According to r2SCAN+rVV10, a surface O atom (bonded to 3 Mo, and to Mo of the adsorbate; 0.1 Å above the adsorbate-free surface's top heavy atom) beside reacted Mo(CO)6 (split into C5MoO5 (on Mo and O) and CO (on Mo)) on Mo(110) slab with a p(2×1) array of O adatoms in threefold-coordinated hollows (½ monolayer) (coverage = 0.89/nm2) (remark: other products may be lower) has an O-Mo bond length (min) of 2.02 Å, a d_max(O–Mo) of 2.09 Å and a r(O_surf–Mo_ads) of 2.14 Å.